DFT results

| crystal | symmetry | case | theory | remark | result |
|---|---|---|---|---|---|
| ZrPd₃(100) surface | I4/mmm, tetragonal | 5.9 Å thick film | PBEsol+DMFT | - | largest persistent d-electron local moment in the paramagnet 0.026 μB; largest instantaneous d-electron local moment 0.774 μB; quasiparticle mass enhancement 1/Z 1.014 |
| ZrNbSb | Pnma | - | PBEsol+DMFT | - | largest persistent d-electron local moment in the paramagnet 0.063 μB; largest instantaneous d-electron local moment 1.722 μB; quasiparticle mass enhancement 1/Z 1.054 |
| MoPt₆Ni₅(001) surface | Immm, orthorhombic | 5.7 Å thick film | PBEsol+DMFT | - | largest persistent d-electron local moment in the paramagnet 0.480 μB; largest instantaneous d-electron local moment 1.776 μB; quasiparticle mass enhancement 1/Z 1.749 |
| alpha-Sr₂VO₄(100) surface | - | 3.8 Å thick film | PBEsol+DMFT | - | largest persistent d-electron local moment in the paramagnet 0.944 μB; largest instantaneous d-electron local moment 1.541 μB |
| Heusler FeCo₂Ga | - | Rh replacing Fe, site fraction 1/8 | PBEsol+DMFT | - | largest persistent d-electron local moment in the paramagnet 2.613 μB; largest instantaneous d-electron local moment 2.815 μB |
| Zr₃V₃C | Fd-3m, cubic | - | PBEsol+DMFT | - | largest persistent d-electron local moment in the paramagnet 0.461 μB; largest instantaneous d-electron local moment 1.978 μB |
| FeCo₄ | I4/m, tetragonal | - | PBEsol+DMFT | - | largest persistent d-electron local moment in the paramagnet 2.282 μB; largest instantaneous d-electron local moment 2.613 μB |
| Zr₃FeN | Cmcm, orthorhombic | - | PBEsol+DMFT | - | largest persistent d-electron local moment in the paramagnet 0.372 μB; largest instantaneous d-electron local moment 1.835 μB; quasiparticle mass enhancement 1/Z 1.224 |
| HfNb₂AlC₂ | P6₃/mmc, hexagonal | - | PBEsol+DMFT | - | largest persistent d-electron local moment in the paramagnet 0.033 μB; largest instantaneous d-electron local moment 1.688 μB |
| PdNi₄ | - | (100) slab, ~7 Å thick ({211} of the parent cubic lattice), outermost Ni replaced by Pt | PBEsol+DMFT | - | largest persistent d-electron local moment in the paramagnet 0.532 μB; largest instantaneous d-electron local moment 1.058 μB; quasiparticle mass enhancement 1/Z 2.415 |
| Ti₃Fe₅RuSi₃ | Imm2, orthorhombic | - | PBEsol+DMFT | - | largest persistent d-electron local moment in the paramagnet 0.072 μB; largest instantaneous d-electron local moment 1.605 μB |
| Na₃Ag₃Mn₃Te₅S | P31m, trigonal | middle dopant–dopant configuration | PBEsol+DMFT | not the ground state | largest persistent d-electron local moment in the paramagnet 4.829 μB; largest instantaneous d-electron local moment 4.847 μB |
| SmRu₂Ge₂(100) surface | I4/mmm, tetragonal | 4.2 Å thick film | PBEsol+DMFT | - | largest persistent d-electron local moment in the paramagnet 0.317 μB; largest instantaneous d-electron local moment 1.538 μB; quasiparticle mass enhancement 1/Z 1.332 |
| VRhSb | F-43m, cubic | neutral Sb antisite on the Rh site, 24-atom simulation cell | PBEsol+DMFT | - | largest persistent d-electron local moment in the paramagnet 1.880 μB; largest instantaneous d-electron local moment 2.568 μB |
| orthorhombic ZnSiN2 | Pna21 | Mo substituting for Si, 1 in 8 | PBEsol+DMFT | - | largest persistent d-electron local moment in the paramagnet 1.719 μB; largest instantaneous d-electron local moment 2.173 μB |
| RuO2 | Pa-3 | - | PBEsol+DMFT | - | largest persistent d-electron local moment in the paramagnet 0.554 μB; largest instantaneous d-electron local moment 1.683 μB; quasiparticle mass enhancement 1/Z 1.695 |